DFT results

According to DFT-PBEsol, the (11-20) surface of trigonal SnGe3 (P3m1) (slab thickness 6.2 Å, H-passivated) has a valence band maximum below the vacuum level of 4.94 eV.